{"compound": "Sc5Ge2Bi2", "space_group": "Cmce", "method": "r²SCAN", "crystallographic density D_x [g/cm^3]": 6.38, "decomposition energy (negative if stable) [meV atom⁻¹]": -8, "atomization energy per atom [eV per atom]": 4.51, "D(E_F) [per eV per atom]": 0.67}